Simulation summary

At the HSE06 level, a neutral oxygen monovacancy (VO) in cubic Gd₂Ge₂O₇ (O-rich conditions) shows a formation energy of 5.30 eV. At the r2SCAN level, a (1 0 0)-oriented surface of CaNbO₃ [Pnma] shows a surface energy of 1.43 J/m². According to r2SCAN, Dy₆Ni₁₆Si₇ [Fm3̄m] has a density of 8.84 g/cm³, an energy above competing phases of 25 meV/atom and a states at Fermi level of 0.69 per eV per atom. At the r²SCAN+rVV10 level, a (1 0 0)-oriented surface of RuVO₂F₆ [C2] shows a semilocal electron affinity of 7.79 eV and a semilocal ionisation energy of 8.60 eV.